Formula  Space group  Case  Method  Remark  Result
intermetallic CaLaYAg  P4mm  (110) slab, film 7.7 angstroms in thickness  optB88-vdW  -  density of states within about 0.2 eV of the Fermi energy 1.213 states/eV per atom
Pt2ThB2C  I4/mmm  -  r2SCAN  -  density of states within about 0.2 eV of the Fermi energy 0.421 states/eV per atom
YHf2Rh3  P4/mmm  (101) surface, 9.2 Å film  r2SCAN+SOC  -  density of states within about 0.2 eV of the Fermi energy 0.702 states/eV per atom
ordered Ta0.5Nb0.5C  R3m  (11-20) slab, film 7.7 angstroms in thickness  HSE06  -  density of states within about 0.2 eV of the Fermi energy 0.310 states/eV per atom
BaLaPd2Sb2 (barium lanthanum palladium antimonide)  P-3m1  -  HSE06  -  density of states within about 0.2 eV of the Fermi energy 0.242 states/eV per atom
intermetallic IrRh3  Pm-3m  -  r2SCAN+SOC  -  density of states within about 0.2 eV of the Fermi energy 1.206 states/eV per atom; average electron speed at the Fermi level 4.989 10⁵ m/s
intermetallic TaZn8  I4/mmm  (100) slab, film 4.1 angstroms in thickness  HSE06  -  density of states within about 0.2 eV of the Fermi energy 0.459 states/eV per atom
intermetallic Cr8Ru  I4/mmm  (110) slab, film 12.1 angstroms in thickness  r2SCAN  -  density of states within about 0.2 eV of the Fermi energy 1.059 states/eV per atom
Au3Cu  P63/mmc  (0001) surface, 11.7 Å film  r2SCAN  doubtful  density of states within about 0.2 eV of the Fermi energy 0.303 states/eV per atom
Ti3FeIr2  P4/mmm  -  r2SCAN  -  density of states within about 0.2 eV of the Fermi energy 0.654 states/eV per atom
ordered NbW0.5Mo0.5  -  (110) slab, t ≈ 9 Å, outermost Mo atoms replaced with Cu  r2SCAN  -  density of states within about 0.2 eV of the Fermi energy 0.676 states/eV per atom
Mg6Ga2N  Fm-3m  -  r2SCAN  -  density of states within about 0.2 eV of the Fermi energy 0.409 states/eV per atom
Sc2HfGe2 (scandium hafnium germanide)  P4/mbm  (100) slab, film 3.6 angstroms in thickness  r2SCAN  -  density of states within about 0.2 eV of the Fermi energy 1.232 states/eV per atom
intermetallic SrNbIr  P4/nmm  (100) slab, film 9.1 angstroms in thickness  MS-PBEl  -  density of states within about 0.2 eV of the Fermi energy 1.142 states/eV per atom
ZrNb2CrC4 (zirconium niobium chromium carbide)  R3m  (11-20) slab, film 7.9 angstroms in thickness  r2SCAN  doubtful  density of states within about 0.2 eV of the Fermi energy 0.289 states/eV per atom; electron spin polarization in an energy window around E_F -4.59 %; maximum spin magnetic moment on a single atom 2.096 μB
intermetallic Rh4Pt5Zn  P4/mmm  (101) slab, film 5.4 angstroms in thickness  HISS  -  density of states within about 0.2 eV of the Fermi energy 0.700 states/eV per atom